Computed values

Compound; System; Functional; Remark; Shift in C 1s binding energy from C bonded to 3 H and N in gas-phase Zr(NEtMe)4 (mean over 4 atoms) [eV]
hydroxylated α-cristobalite SiO₂(101) (single silanols, 4.9 OH/nm²); "C atom (in C9H24N3Zr; bonded to 3 H and N; 3.9 Å above the adsorbate-free surface's top heavy atom; one of 2 alike) of the adsorbed product of the step O-H* + Zr(NEtMe)4 → O-Zr(NEtMe)3* + HNEtMe, surface coverage 0.61 nm⁻²"; PBEsol ΔSCF on r2SCAN+rVV10 geometries; "not checked against measurements; the product may have lower forms"; -0.10